Computed values

zinc-blende silicon carbide, Mg dopant on a Si site (Mg_Si), 3C polytype, charge -1, spin 1/2, about C3v symmetry, nucleus: Si with 4 C at 1.88 to 1.89 Å, 4.59 Å from the atom with the most spin, mean of 3 alike
functional: HSE06
net spin on the atom (in its Voronoi cell): 0.006 electrons
net p spin on the atom (in its PAW sphere): 0.003 electrons
net d spin on the atom (in its PAW sphere): 0.001 electrons

monoclinic hafnium oxide (P2_1/c), S-Si pair (S_O–Si_Hf), charge -1, spin 1/2, on the O site with 4 Hf at a mean 2.20 Å, about C1 symmetry, nucleus: Si with 3 O at 1.66 to 1.70 Å and 1 S at 2.26 Å, part of the defect and with the most spin
functional: HSE06
remark: this charge is never the stable one
net spin on the atom (in its Voronoi cell): 0.398 electrons
net s spin on the atom (in its PAW sphere): 0.135 electrons
net p spin on the atom (in its PAW sphere): 0.111 electrons
net d spin on the atom (in its PAW sphere): 0.007 electrons

diamond cubic silicon, Au-Na pair (Au_Si–Na_i), charge -1, spin 1/2, about C1 symmetry, nucleus: Si with 4 Si at 2.36 to 2.37 Å, 3.84 Å from the atom with the most spin
functional: HSE06
net spin on the atom (in its Voronoi cell): 0.032 electrons
net s spin on the atom (in its PAW sphere): 0.003 electrons
net p spin on the atom (in its PAW sphere): 0.012 electrons
net d spin on the atom (in its PAW sphere): 0.001 electrons

HZO (Pc), F-W pair (F_O–W_Hf), polar orthorhombic phase, Hf and Zr in alternate (001) planes, charge -1, spin 1, on the O site with 2 Hf and 1 Zr at a mean 2.11 Å, about C1 symmetry, nucleus: W with 5 O at 2.05 to 2.25 Å, 1 F at 2.32 Å and 1 Zr at 2.81 Å, part of the defect and with the most spin
functional: r²SCAN on HSE06 geometries
net spin on the atom (in its Voronoi cell): 1.508 electrons